RPBE//rev-vdW-DF2 predicts that CH3CH2CH* dissociation into CH3CH2C* and H* on the Si-terminated C49-TiSi2(021) surface (a < c < b) (remark: not checked against measurements) has an energy of reaction with all species adsorbed separately of -0.17 eV.
r2SCAN predicts that interstitial H in amorphous In-Ga-Zn oxide (In:Ga:Zn = 2:1:2) (charge +1, as a hydroxyl whose O is bonded to Ga at 2.04 Å, Ga at 2.07 Å, Zn at 2.13 Å, with the next O 2.18 Å from H) (remark: a learned potential made the glass; this method's wavenumbers just missed their lab check) has an O-H stretching frequency in the harmonic approximation of 3613 cm-1, a d_O-H of 0.974 Å and a Q_B(H) of 0.60 e.